| Compound | Symmetry | Case | Functional | Remark | Result |
|---|---|---|---|---|---|
| boron nitride | F4̄3m, cubic | Znᵢ, net charge +2 e | DFT-PBEsol | from a small supercell, whose images affect the defect strongly | zinc–nitrogen distance for the 2 closest nitrogen neighbors 1.74 Å; force constant k of the Zn–N stretch (2 nearest N atoms) 27.2 eV/Å²; distance from Zn to each of its 3rd to 4th closest N neighbors 1.91 Å; radial force constant per pair for the 3rd to 4th shortest Zn–N distances 10.9 eV/Å²; dNN(Zn–B) 2.00 Å; radial force constant of the shortest Zn–B pair 10.1 eV/Å² |
| clean Mo(110) | - | reaction GaCl3 → GaCl2* + Cl* at a full inhibitor layer of aniline (bound by aniline → C6H6N* + ½ H2; 2.6 per nm²), less one molecule per cell,, 1.54 nm² supercell | optB88-vdW//r²SCAN+rVV10 | not checked against measurements; other bonds change too | reaction energy with the products still adsorbed, referenced to the separated reactants -3.89 eV |
| fluorinated α-Al2O3(0001), with 15.3 F per nm² | - | reaction Al(acac)2* + F* → Al vacancy + AlF(acac)2(g) at a top Al atom (originally bonded to 3 O and 3 F), 1.37 nm² cell | r²SCAN+rVV10 | not checked against measurements; a state may be metastable | energy change on desorption of the etch product 2.06 eV |
| amorphous ZrO₂ layer between (001)-oriented TiN electrodes with an additional 5.2 oxygen atoms per square nanometre | - | N atom (bonded to 5 Ti at 2.07 to 2.25 Å; in the electrode's outer plane) in a stack | r²SCAN ΔSCF | atoms' shifts narrowly missed their lab check; one small model of the interface | XPS binding energy of N 1s with respect to the Fermi level, calibrated to a single experimental line 396.39 eV; N 1s BE shift vs. the electrode-interior average -0.88 eV |
| tetragonal P42/nmc ZrO₂ with Ba and Ta substituting 3.12% and 6.25% of the cations, respectively | - | fully relaxed, single Zr₂₉Ta₂BaO₆₄ SQS | r²SCAN+rVV10 | - | mean BEC of Ta 6.17 e; mean BEC of Zr 5.45 e; mean BEC of Ba 2.85 e; mean BEC of O -2.71 e |
| fluorinated monoclinic HfO2(-111), with 18.3 F per nm² | - | reaction Hf* + F* + SiH4(g) → HfH* + SiH3F(g) at a top Hf atom (originally bonded to already come out onto the surface, 6.3 Å from its site, and has 6 F), in a rebuilt form of the surface, 1.31 nm² cell | ωB97M-V//r²SCAN+rVV10 | not checked against measurements; the surface has many rebuilt forms, and lower ones may exist; the surface is metastable, as it has a lower form | energy change on ligand uptake 1.20 eV |
| the reaction AlFI* → AlF* + I* on Al/Ir-terminated IrAl(110) | - | - | harmonic transition-state theory on rev-vdW-DF2 | this method missed its lab check on barriers; DFT didn't follow the whole path | log10 of the rate constant of the forward reaction in s⁻¹ at 200 °C 10.6; log10 of the rate constant of the forward reaction in s⁻¹ at 300 °C 10.9; log10 of the rate constant of the forward reaction in s⁻¹ at 400 °C 11.1; lg(k_rev/s⁻¹) at 300 °C, site-normalised, unit coverages 6.7 |
| SiMeCl3 adsorbed on Si0.5Ge0.5(100)-(2×1), with one H on each dimer atom | - | coverage 0.82 per nm², intact | r²SCAN+rVV10 | one random arrangement of the alloy | adsorption-induced deformation energy of the surface 0.01 eV; adsorbate distortion energy 0.00 eV; adsorbate-slab interaction energy, excluding deformation energies -0.34 eV; change in nonlocal dispersion energy on adsorption -0.29 eV |
| α-cristobalite SiO2(101) with 4.9 Si-H per nm² | - | recoil ejection of SiH from the surface, SiH launched as a whole with 23.13 eV along the outward normal, its Si having 3 bonds to surface O and lying 1.35 Å below the outermost atom, 1.63 nm² surface cell, T = 0 K, single trajectory | r²SCAN molecular dynamics | - | ΔE_pot at 55.09 fs 18.22 eV; ΔE_pot at 69.96 fs 18.59 eV; ΔE_pot at 86.58 fs 18.10 eV |
| indium gallium zinc oxide | P2/m, monoclinic | Vac(O)-Li(Zn) complex, no cation disorder, O site with first shell of 3 In + 1 Zn at mean distance 2.12 Å, net spin moment 1 μB in charge state 0 and 0 μB in charge state -1 | HISS | one charge is never the lowest (negative U); such barriers missed their lab check, and real ones can be far lower | classical activation energy for electron capture at charge 0, from the CC diagram 0.06 eV; Marcus electron-capture barrier, q = 0 0.07 eV; classical hole capture barrier at charge -1 from the configuration coordinate diagram 1.42 eV; ΔEb for h⁺ capture (Marcus), initial charge state -1 1.49 eV |
| gaseous Ga(vinyl) | - | name: vinylgallium | CCSD(T)//ωB97X-D3(BJ) | not checked against measurements | VIE 8.15 eV; adiabatic IE 7.98 eV |
| amorphous mixed oxide of indium, gallium and zinc in the atomic proportions 2:2:1 | - | In atom (bonded to 6 O at 2.08 to 2.28 Å), no defects, quench #7 | DFT-r2SCAN | such values missed their lab check, which had only other elements; a learned potential made the glass | C_Q(¹¹⁵In) -206 MHz; electric-field-gradient (EFG) asymmetry η 0.51 |
| Cu₂O(100) with 5.6 bridging OH/nm² (model of native copper oxide) | - | MoCl5 adsorbed on a full inhibitor layer of acetic acid (bound by AcOH + OH* → C2H3O2* + H2O; 5.6 per nm²), 1.43 nm² supercell | transition-state theory on optB88-vdW//r²SCAN+rVV10 | not checked against measurements; its electronic state is in doubt; with estimated vibrations | molecular desorption activation energy from the local Arrhenius slope at 400 °C 0.87 eV; 250 °C rate constant for desorption as the intact molecule, as log10(k/s⁻¹) 8.3; 400 °C rate constant for desorption as the intact molecule, as log10(k/s⁻¹) 10.2; 550 °C rate constant for desorption as the intact molecule, as log10(k/s⁻¹) 11.4 |
| amorphous mixed oxide of indium, gallium and zinc in the atomic proportions 1:3:6 | - | O atom (bonded to 1 In, 2 Ga and 1 Zn; 3.19 Å from the defect) at interstitial H (charge +1; as a hydroxyl; nearest metals Zn at 2.5 Å, Zn at 2.7 Å, In at 2.7 Å, Zn at 2.7 Å and Ga at 2.8 Å) | LAK on r²SCAN geometries | such values missed their lab check; a learned potential made the glass; includes a lasting rearrangement of the glass | ¹⁷O C_Q 2.51 MHz |
| the Σ11 (113) twin boundary in B20 CoSi | - | - | DFT-r2SCAN | r2SCAN probably overstates its magnetism | radius of the largest sphere that contains no nucleus 2.07 Å |
| single Mo adatom on Pt-substituted Cu(111) (Pt in 1/4 of the top layer) | - | - | transition-state theory on r²SCAN+rVV10 | not checked against measurements; the added element's arrangement is assumed; only a scale, as the barrier is under 3 kT | single-path hopping rate in the most favourable direction at 400 °C 8.6e+10 s⁻¹ |
| S substituting for Co at the coincidence interface of Si-terminated CoSi2(111) with N-terminated WC-type TaN(0001) | - | areal solute density 1/0.86 nm⁻², commensurate 7:12 surface cells, θ = 10.9°, ε(TaN) = -2.2%, -2.2% | DFT-r2SCAN | this method missed its lab check; an idealized interface, with no sites tried inside the TaN; a lower structure may exist; the clean interface may be only metastable; the conductor would break within itself first; the fracture surfaces are metastable | Rice-Wang ΔW_sep per solute, solute retained on the cleaved CoSi₂ surface (< 0 embrittling) -1.19 eV; ΔW_sep (solute on the CoSi₂ fracture surface) -0.22 J/m2 |
| bare Ru(0001) | - | tetrakis(ethylmethylamido)hafnium adsorbed on a full inhibitor layer of butanal (bound by butanal → C4H7O* + ½ H2; 3.8 per nm²), less one molecule per cell,, 1.57 nm² cell | transition-state theory on r²SCAN+rVV10 | not checked against measurements; with estimated vibrations | molecular desorption activation energy from the local Arrhenius slope at 250 °C 1.10 eV; log10 of the prefactor of molecular desorption in s⁻¹ at 250 °C 20.4; 150 °C rate constant for desorption as the intact molecule, as log10(k/s⁻¹) 7.4; 250 °C rate constant for desorption as the intact molecule, as log10(k/s⁻¹) 9.9; 350 °C rate constant for desorption as the intact molecule, as log10(k/s⁻¹) 11.6 |
| gaseous RhF5 | - | - | PBE0-D3(BJ) | - | energy of the broken-symmetry singlet relative to the triplet 24.1 kJ/mol; energy of the quintet relative to the triplet 34.0 kJ/mol |
| clean RuAl(110) | - | surface Ru atom (bonded to 6 Al and 4 Ru, and to O and N of the adsorbate; 0.1 Å above the adsorbate-free surface's top heavy atom) beside intact adsorbed Co(CO)3(NO), areal coverage of 1.00 per square nanometer | r²SCAN ΔSCF on r²SCAN+rVV10 geometries | its lab check passed, but had no case like this; its calibration, in a metal, may not carry over; at best metastable, as a reacted form is lower | Fermi-referenced Ru 3d5/2 XPS binding energy calibrated to a single measured peak 279.13 eV |
| clean C54-TiSi₂(001) | - | reaction BuSH → SBu* + H* (by S-H scission; BuSH = butanethiol), 1.57 nm² supercell | RPBE//r²SCAN+rVV10 | r2SCAN+rVV10 missed its lab check on barriers; the slab has a lower form | reaction barrier from the adsorbed state 0.32 eV; ETS − E(separated reactants) 0.09 eV |
| initially clean Ni(111) after adsorption of 6.4 S atoms per nm² | - | 0.62 nm² surface cell | r²SCAN+rVV10 | from a provisional projection; its electronic state is in doubt | average ICOHP(S–Ni) (added S at fcc site, bound to 3 Ni) -2.82 eV; ICOBI_avg(S–Ni) for fcc-hollow S adatoms each bound to 3 Ni 0.47 |
| gas-phase ion-pair formation e⁻ + As(SiMe3)Cl2 → As(SiMe3)Cl⁺ (rearranged) + Cl⁻ + e⁻ | - | - | PBE0-D3(BJ)//ωB97X-D3(BJ) | not checked against measurements | minimum energy thermochemically required for the reaction at 0 K 7.55 eV |
| amorphous Ga-Zn-O with Ga:Zn = 5:1 | - | Ga atom (bonded to 5 O at 1.83 to 2.15 Å), no defects, quench #1 | LAK on r²SCAN geometries | such values missed their lab check; a learned potential made the glass | ⁷¹Ga quadrupole coupling C_Q (eQV_zz/h) -19.6 MHz |
| amorphous mixed oxide of indium, gallium and zinc in the atomic proportions 5:1:6 | - | Zn atom (bonded to 3 O; 3.23 Å from the defect) at an O vacancy (charge 0; the missing O was bonded to 1 In, 1 Ga and 1 Zn; nearest metals Ga at 1.5 Å, Zn at 1.7 Å, In at 2.4 Å, Zn at 3.2 Å and In at 3.7 Å) | DFT-r2SCAN | such values missed their lab check; a learned potential made the glass | nuclear quadrupole coupling constant C_Q of ⁶⁷Zn 51.3 MHz; electric-field-gradient (EFG) asymmetry η 0.31 |
| amorphous Ga2O3 | - | Ga atom (with a share of the trapped electrons; neighbours O at 1.87, 1.88 and 1.95 Å; nearest metal Ga at 2.44 Å; 1.71 Å from the defect) at an O vacancy holding one H (charge -1; as H on metal; the missing O was bonded to 3 Ga; nearest metals Ga at 1.5 Å, Ga at 1.7 Å, Ga at 2.2 Å, Ga at 2.9 Å and Ga at 3.4 Å) | HSE06 on r²SCAN geometries | such values missed their lab check; a learned potential made the glass; metals trap two of the electrons, and in HSE06 such forms are almost never as stable as charge +1; includes a lasting rearrangement of the glass; the sign means little, as η is near 1 | ⁷¹Ga quadrupole coupling C_Q (eQV_zz/h) 23.6 MHz; electric-field-gradient (EFG) asymmetry η 0.84 |
| amorphous Si3N4 with 4.3 NH2 and 4.3 NH per nm² | - | dichlorobis(cyclopentadienyl)hafnium adsorbed on a full inhibitor layer of acetic acid (bound by AcOH + NH2* → C2H3O2* + NH3; 4.3 per nm²), 1.16 nm² cell, gas at 10 Pa | transition-state theory on ωB97M-V//r²SCAN+rVV10 | not checked against measurements; one patch of a glass that a learned potential made; the slab has a lower form; with estimated vibrations | log10(θ) at adsorption-desorption equilibrium for the intact molecule, 250 °C, reactions ignored -4.2 |
| He–Sr pair (neutral atoms, isolated) | - | zero of energy at infinitely separated atoms, lowest electronic state obtained | scalar-relativistic PBE0 | not checked against measurements | interaction energy at a separation of 0.7 Å 78.48 eV; interaction energy at a separation of 0.8 Å 51.86 eV; interaction energy at a separation of 0.9 Å 35.63 eV; interaction energy at a separation of 1 Å 25.01 eV; interaction energy at a separation of 1.1 Å 17.68 eV; interaction energy at a separation of 1.2 Å 12.50 eV |
| Zn-Ta co-doped wurtzite GaN with 4.17% Zn and 2.08% Ta on the cation sites | - | fully relaxed, single Ga₄₅Zn₂TaN₄₈ SQS | DFT-PBEsol | the same calculation in r2SCAN+rVV10 missed its lab check | high-frequency dielectric constant perpendicular to the c axis 6.00; out-of-plane optical dielectric constant (parallel to c) 6.22 |
| Ag monomer on monolayer MoS₂ | - | - | r²SCAN+rVV10 | - | d_min(adatom–S) at the lowest-energy adsorption site 2.71 Å; adsorption height at the most stable site, measured from the clean surface's topmost atom 2.02 Å; q_Bader at the most stable adsorption site 0.29 e; absolute value of the Hirshfeld-projected spin moment on the adatom, most stable site 0.41 Bohr magnetons |
| unsupported 3-cation-layer ZrO₂ (1̄11) slab cleaved from the monoclinic P21/c phase | - | pristine surface | r²SCAN+rVV10 | not checked against measurements | average net cation charge from Bader analysis in cation layer 1 from the surface, mean of both surfaces 2.64 e; average net cation charge from Bader analysis in cation layer 2 from the surface, mean of both surfaces 2.68 e |
| pseudomorphic Re overlayer on Ta(100) | - | - | r²SCAN+rVV10 | this method missed its lab check on wetting | ΔE per atom for adding monolayer 1 from unstrained bulk metal (< 0 for wetting) 0.19 eV; formation energy per atom of monolayer 2 relative to the unstrained bulk metal 0.35 eV; formation energy per atom of monolayer 3 relative to the unstrained bulk metal 0.11 eV; Δγ = (EML/sub − E_sub − N E_bulk)/A 0.29 J/m2; monolayer binding energy per adatom, relative to atoms in vacuum, for the first ML (> 0 if bound) 7.77 eV; overlayer-to-subsurface energy difference per atom, E_sub − E_surf, for the first ML capped by one substrate layer -0.78 eV |